When a surface Ru atom (bonded to 9 Ru, and to 2 C of the adsorbate; 0.1 Å above the adsorbate-free surface's top heavy atom; one of 2 alike) beside intact adsorbed (benzene)(1,3-cyclohexadiene)ruthenium on bare Ru(0001) (coverage 0.99 per nm²) is calculated with r²SCAN+rVV10 (remark: partly dissociated, with a bond stretched by over 18%), the shortest Ru–Ru bond is 2.61 Å, the maximum Ru–Ru bond length is 2.79 Å, the shortest surface–adsorbate Ru–C distance is 2.23 Å and the largest Ru(surface)–C(adsorbate) bond distance is 2.27 Å.